Computed values

| Crystal | System | Functional | Remark | ΔBE(C 1s) vs. C bonded to 3 H and Al in AlMe3(g) (adsorbate-free surface work function added) [eV] | Initial-state part of the C 1s shift (relative to C bonded to 3 H and Al in gaseous AlMe3, after adding the adsorbate-free surface's work function) [eV] | Final-state (screening) part of the C 1s shift (relative to C bonded to 3 H and Al in gaseous AlMe3, after adding the adsorbate-free surface's work function) [eV] |
|---|---|---|---|---|---|---|
| bare Mo(110) slab | C atom (bonded to 3 H and Al, and to Mo of the surface; one of 3 alike) of intact adsorbed AlMe3, adsorbed at an areal density of 0.89/nm² | r²SCAN ΔSCF on r²SCAN+rVV10 geometries | not checked against measurements; at best metastable, as a reacted form is lower | -1.36 | 1.52 | -2.88 |